Calculated properties

r²SCAN-D4//ωB97X-D3(BJ) run on the gas-phase ion-pair formation e⁻ + CoCp(CNMe) → CoCp⁺ + CNMe⁻ (as loosely held pieces) + e⁻, CNMe: methyl isocyanide (remark: not checked against measurements) finished: thermodynamic threshold (T = 0 K) = 9.35 eV
ωB97M-V//ωB97X-D3(BJ) run on gaseous TiPhCl3, name: trichloro(phenyl)titanium finished: energy of the optimised cation relative to the vertically ionised molecule = -0.32 eV, negative-ion energy change on relaxing from the neutral's geometry = -0.47 eV
GGA-PBEsol run on Si(100)-(2×1), with one H on each dimer atom, band of the rock of CH3 bonded to N (mixed with the rock of CH3 bonded to C; the lower in wavenumber of 2 such; 5 modes per cell) at the reacting site after the step Si-H* + Hf(NEtMe)4 → Si-Hf(NEtMe)3* + HNEtMe, 1.2 nm² cell (remark: not checked against measurements; the product may have lower forms) finished: IR intensity per cell with the field normal to the surface = 5.0 km/mol
ωB97M-V//ωB97X-D3(BJ) run on gas-phase dissociative electron attachment e⁻ + VO(OiPr) → V(OiPr)⁻ + O (remark: not checked against measurements) finished: thermodynamic threshold (T = 0 K) = 5.57 eV
rev-vdW-DF2 run on CH3(ads) → CH2(ads) + H(ads) on TiSi(210) (Si termination, b < c < a setting) (remark: not checked against measurements) finished: reaction energy with each species adsorbed separately = 0.00 eV
PBE0-D3(BJ)//ωB97X-D3(BJ) run on gas-phase dissociative ionization e⁻ + Cu(OMe)2 → Cu(OMe) + OCH3⁺ (rearranged) + 2 e⁻ (remark: not checked against measurements; the double hybrid and the other functionals disagree) finished: thermodynamic threshold (T = 0 K) = 9.97 eV
GGA-PBEsol run on BaZrO3 [I4/mcm] (remark: its symmetry isn't settled) finished: ε(0) (at 0 K) = 56.4
r²SCAN+rVV10 run on free-standing ZrO2 slab (parent phase: tetragonal P42/nmc, orientation: (100), cation layers: 8), Miller indices referred to a 3.6 × 3.6 × 5.2 Å cell, NH substituted for O, 3 per 37 Å² surface cell on each side (remark: not checked against measurements; it may have no barrier to the lower form; sensitive to the arrangement of H; only metastable) finished: layer-averaged bond length for cation layer 7 (layer 1 at the face with the higher vacuum level) = 2.170 Å, layer-averaged bond length for cation layer 8 (layer 1 at the face with the higher vacuum level) = 2.156 Å
r²SCAN+rVV10//rev-vdW-DF2 run on the reaction Pt(MeCp)(CH3)2* → Pt(MeCp)(CH3)* + CH3* on Pt(111) (remark: this method puts whole depositions too far uphill) finished: reaction energy with each species adsorbed separately = -0.35 eV
r²SCAN with semicore states run on amorphous In-Ga oxide (In:Ga = 1:2), O atom (bonded to 3 In and 1 Ga at 1.83 to 2.29 Å), defect-free, quenched sample 2 (remark: such values missed their lab check; a learned potential made the glass) finished: ¹⁷O quadrupole coupling C_Q (eQV_zz/h) = -2.40 MHz
r²SCAN-D4//ωB97X-D3(BJ) run on the gas-phase dissociative ionization e⁻ + GeMe(SiH3) → GeMe⁺ + SiH3 + 2 e⁻ (remark: not checked against measurements) finished: thermodynamic threshold (T = 0 K) = 9.39 eV
scalar-relativistic CCSD(T) run on P + Ar system (two neutral atoms in free space), state: lowest found, energy reference: free atoms (remark: not checked against measurements) finished: interaction energy ΔE_int at 1 Å = 82.99 eV, interaction energy ΔE_int at 1.1 Å = 54.42 eV, interaction energy ΔE_int at 1.2 Å = 35.58 eV, interaction energy ΔE_int at 1.3 Å = 23.47 eV, interaction energy ΔE_int at 1.4 Å = 15.73 eV, interaction energy ΔE_int at 1.5 Å = 10.77 eV
r²SCAN run on a-InGaZnO (In:Ga:Zn = 5:1:6), Ga atom (neighbours O at 1.80, 1.82 and 1.86 Å; nearest metal Zn at 2.91 Å; 1.6 Å from the defect) with the most spin in its sphere at an O vacancy (charge +1; the missing O was bonded to 1 In, 1 Ga and 2 Zn; nearest metals Ga at 1.6 Å, In at 2.1 Å, Zn at 2.2 Å, Zn at 2.9 Å and Zn at 2.9 Å) (remark: not checked against measurements; a learned potential made the glass; it may ionize in a larger cell; this method's Ga and In couplings were 30 to 70% too small in two measured radicals; the isotropic part lacks core polarization; this form is never the stable one in HSE06) finished: isotropic ⁶⁹Ga hyperfine interaction A_iso = 731 MHz, ⁶⁹Ga principal hyperfine coupling (smallest in magnitude) = 681 MHz, intermediate-magnitude ⁶⁹Ga A-tensor principal component = 682 MHz, principal value of A(⁶⁹Ga) with the largest magnitude = 830 MHz
transition-state theory on optB88-vdW//r²SCAN+rVV10 run on a-Si3N4 slab terminated by NH2 (4.3 nm⁻²) and NH (4.3 nm⁻²), reaction N-H* + HfCl4 → N-HfCl3* + HCl at a full inhibitor layer of acetylacetone (enol) (bound by Hacac + NH2* → C5H7O2* + NH3; 3.4 per nm²), A = 1.16 nm², P = 10 Pa (remark: not checked against measurements; an unconfirmed saddle; its edge-sharing tetrahedra may be unusually reactive; one patch of a glass that a learned potential made; the slab has a lower form; with estimated vibrations) finished: Arrhenius activation energy of the reaction from the adsorbed state at 250 °C = 3.06 eV, log k (base 10, k in s⁻¹) for the surface reaction from the adsorbed state at 250 °C = -16.3, log10 of the probability of reaction per gas-surface collision at 250 °C = -21.2
optB86b-vdW on r²SCAN geometries run on orthorhombic nickel monosilicide [Pnma], vacancy-assisted Au migration, Si-site species + V_Si pair, cell setting with b < a < c (remark: the same calculation in r2SCAN missed its lab check) finished: activation energy of diffusion at a fixed vacancy concentration = 1.39 eV
PBE0-D3(BJ)//ωB97X-D3(BJ) run on polar dissociation of an isolated InH3(AsH3) molecule to InH3⁻ and AsH3⁺ by electron impact (remark: not checked against measurements) finished: thermodynamic threshold (T = 0 K) = 9.46 eV
GGA-PBEsol run on polar orthorhombic (Pca21) ZrO2 with Ce on 12.5% of the cation sites, (111) film at -2% biaxial strain, one quasi-random Zr28Ce4O64 cell, single domain, axis 1 the long one and 3 along the polarization as counted from fluorite (remark: not checked against measurements) finished: piezoelectric tensor element e33 = -2.25 C/m2, piezoelectric tensor element e31 = -0.78 C/m2, piezoelectric tensor element e32 = -1.82 C/m2, piezoelectric tensor element e15 = -0.02 C/m2, piezoelectric tensor element e24 = 0.93 C/m2
ωB97M-V without VV10//ωB97X-D3(BJ) run on gaseous Ir(allyl)(CO), name: (allyl)(carbonyl)iridium finished: μ_tot = 2.19 D
detailed balance with unit sticking on rev-vdW-DF2 run on Al(CH3CH(CH2)CH3)2I adsorbed on a (110)-oriented, aluminum-terminated Al3Ta substrate (remark: this method missed its lab check on binding energies; some starts fell apart, so it may be short-lived) finished: common logarithm of the desorption rate coefficient k_des in s⁻¹ at 200 °C = 1.6, common logarithm of the desorption rate coefficient k_des in s⁻¹ at 300 °C = 4.6, common logarithm of the desorption rate coefficient k_des in s⁻¹ at 400 °C = 6.7
optB88-vdW//rev-vdW-DF2 run on conversion of surface-bound cyclopentadienyl into surface-bound cyclo[CCHCHCHCH] and an adsorbed hydrogen atom on the Al/Ir-terminated (110) face of IrAl (remark: the same calculation in rev-vdW-DF2 missed its lab check) finished: transition-state energy relative to the adsorbed reactant = 0.92 eV
HSE run on hexagonal gallium nitride, Ru interstitial, N↑ − N↓ equivalent to 0 μB at q = +2 and 1 μB at q = +1 (remark: one charge is never the lowest (negative U); from an extrapolated curve; such values missed their lab check) finished: energy released on relaxing charge state +1 from the equilibrium geometry of charge state +2 to its own = 0.88 eV, dimensionless Huang–Rhys coupling constant S for the defect relaxing in charge state +1 from its charge +2 geometry = 26
a collision-limit estimate on ωB97M(2)//PBE0-D3(BJ) run on gas-phase reaction PH2(NEt2) → PH2 + NEt2 (remark: not checked against measurements) finished: upper limit of log10 k∞ (k∞ in s⁻¹) at 200 °C = -11.8, upper limit of log10 k∞ (k∞ in s⁻¹) at 300 °C = -6.4, upper limit of log10 k∞ (k∞ in s⁻¹) at 400 °C = -2.7
DLPNO-CCSD(T)/CBS//B3LYP-D4 plus ωB97M-V/SMD solvation run on process H2O + Ge(OH)(GeH3)3 → GeH4 + Ge(OH)2(GeH3)2 in the aqueous phase, pure water as a continuum only, non-dissociated solutes at 1 mol/L (remark: checked against only a few measurements) finished: ΔG of reaction (25 °C) = -5.7 kJ mol⁻¹
r²SCAN-D4/SMD//B3LYP-D4 with no outer waters run on half-reaction [Pt(OH)5(H2O)]⁻(aq) + 2 H⁺(aq) + 2 e⁻ → [Pt(OH)3(H2O)]⁻(aq) + 2 H2O (remark: the same calculation in ωB97M-V/SMD missed its lab check; the method's mean absolute error on like measurements is 0.26 V) finished: E°_red (vs. SHE) = 0.64 V
LAK on r²SCAN geometries run on amorphous In-Ga mixed oxide with a molar In-to-Ga ratio of 3:1, In atom (neighbours O at 2.09, 2.15, 2.17, 2.24 and 2.39 Å; H at 1.82 Å; nearest metal In at 3.20 Å; 1.82 Å from the defect) at interstitial H (charge -1; as H on metal; nearest metals In at 1.8 Å, In at 1.9 Å, Ga at 2.8 Å, Ga at 3.0 Å and Ga at 3.7 Å) (remark: such values missed their lab check, which had only other elements; a learned potential made the glass; usually not the lowest form at this charge) finished: ¹¹⁵In quadrupolar coupling constant C_Q = 87 MHz, electric-field-gradient (EFG) asymmetry η = 0.28
GGA-PBEsol run on Cl substituting for Si at the coincidence interface of Si-terminated CoSi2(111) with β-Si3N4(0001), one solute atom per 0.49 nm², matched at 4:1 surface cells, rotated by 0°, Si3N4 strained by -1.2% and -1.2% (remark: the same calculation in r2SCAN missed its lab check; an idealized interface, with no sites tried inside the Si3N4; the fracture surfaces are metastable) finished: Δ(2γ_int) per solute atom in the Rice-Wang model, solute on the CoSi2 fracture surface (negative = embrittling) = -2.61 eV
r²SCAN run on tetragonal titanium aluminide [P4/mmm], mode I cleavage on (111), L1_0 structure, cleaved at an interlayer spacing of 2.31 Å, mixed Ti-Al termination on both surfaces finished: surface broken bond density D_b = 43.2 per nm², constrained (uniaxial-strain) modulus M normal to the plane = 264 GPa
LC-ωPBE-D3(BJ)/SMD//B3LYP-D4 run on process SiF(GeH3)3 + H2O → SiF(OH)(GeH3)2 + GeH4 in the aqueous phase, pure water as a continuum only, non-dissociated solutes at 1 mol/L (remark: checked against only a few measurements) finished: ΔG of reaction (25 °C) = -78.8 kJ mol⁻¹
optB88-vdW//rev-vdW-DF2 run on CH3CCCCH3* → CH3CCCCH2* + H* on Mo(110) (remark: the same calculation in rev-vdW-DF2 missed its lab check) finished: transition-state energy relative to the adsorbed reactant = 0.67 eV
PBEsol (partly with r²SCAN force constants) + T-matrix and Boltzmann transport run on C [Fd-3m], Ga on C's site, charge -1, no free-carrier scattering, 1e20 defects/cm³ (remark: the same calculation in r2SCAN missed its lab check on dopants that give free carriers) finished: mode-averaged phonon-defect scattering rate at 4 THz with only the interatomic force constants (IFCs) perturbed = 0.10 ns⁻¹, mode-averaged phonon-defect scattering rate at 6 THz with only the interatomic force constants (IFCs) perturbed = 0.53 ns⁻¹, mode-averaged phonon-defect scattering rate at 8 THz with only the interatomic force constants (IFCs) perturbed = 1.9 ns⁻¹, mode-averaged phonon-defect scattering rate at 12 THz with only the interatomic force constants (IFCs) perturbed = 16 ns⁻¹, mode-averaged phonon-defect scattering rate at 16 THz with only the interatomic force constants (IFCs) perturbed = 120 ns⁻¹, mode-averaged phonon-defect scattering rate at 24 THz with only the interatomic force constants (IFCs) perturbed = 71 ns⁻¹
HSE run on rutile germanium dioxide, Cu substitutional on Ge, lowest-energy configuration for each charge state (remark: the supercell may bias an open shell's anisotropy; not checked against measurements) finished: gradient of formation energy against tensile biaxial strain, (001) plane, charge -2, p-type limit (E_F at VBM) = -197 meV/%, rate of change of formation energy with axial tensile strain, stress applied along [100] only, charge -2, electron chemical potential at the valence band maximum = -54 meV/%
scalar-relativistic MP2 run on Al + W system (two neutral atoms in free space), lowest state found, classical two-body scattering using the repulsive portion of V(R), COM collision energy (remark: not checked against measurements) finished: σ_MT(E = 100 eV) = 3.90 Å², σ_MT(E = 300 eV) = 2.36 Å²